HfNb2Te6 in P-31m by SCAN+rVV10 -> average DOS within approximately ±0.2 eV of the Fermi level 0.583 states/eV per atom
theta-CuAl$_2$ in I4/mcm by vdW-DF-C09 -> average DOS within approximately ±0.2 eV of the Fermi level 0.342 states/eV per atom
Zr$_5$CN$_4$ in P$\bar{6}$m2 by SCAN -> average DOS within approximately ±0.2 eV of the Fermi level 0.583 states/eV per atom
SnCuTe$_2$ in R$\bar{3}$m by HSE06 -> average DOS within approximately ±0.2 eV of the Fermi level 0.232 states/eV per atom, Fermi-surface average of v$_F$ 9.829 10⁵ m/s
Pb$_2$Sn$_3$Si$_3$ in Amm2, P = 2 GPa by HSE06 -> average DOS within approximately ±0.2 eV of the Fermi level 0.055 states/eV per atom
Pb$_2$RuMgO$_6$ in C2/m by HSE06 -> average DOS within approximately ±0.2 eV of the Fermi level 0.160 states/eV per atom, spin polarisation of the electronic states near the Fermi level 97.82 %, largest atomic spin magnetic moment 1.524 μ_B
Bi2AsN in P4/mmm, on the lattice of Y2AsN by PBEsol+SOC -> average DOS within approximately ±0.2 eV of the Fermi level 0.240 states/eV per atom
TiZrN$_2$ in P$\bar{6}$m2 by OFR2 -> average DOS within approximately ±0.2 eV of the Fermi level 0.286 states/eV per atom, Fermi-surface average of v$_F$ 4.137 10⁵ m/s